DFT results

Task: estimate the ωB97M-V/SMD//B3LYP-D4 result for the first transition state in the aqueous cleavage of the B-F bond of [B(OH)3-F]⁻ by water (helped by HF) (3 further explicit waters, etchant at 1 mol/L, dissociative path; at this point: B-F breaks and H transfer).
Answer: Wiberg bond order (WBO) of the boron–fluorine bond to the leaving group 0.26, partial charge on the central B from IAO population analysis 0.94 e and IAO charge on the leaving F -0.62 e

Q: What does ωB97M-V/SMD//B3LYP-D4 give for the first transition state in the aqueous cleavage of the B-F bond of [B(OH)F2-F]⁻ by water (helped by HF) (3 further explicit waters, etchant at 1 mol/L, dissociative path; at this point: B-F breaks and H transfer)?
A: The Wiberg bond order (WBO) of the boron–fluorine bond to the leaving group is 0.14, the partial charge on the central B from IAO population analysis is 1.10 e and the IAO charge on the leaving F is -0.57 e.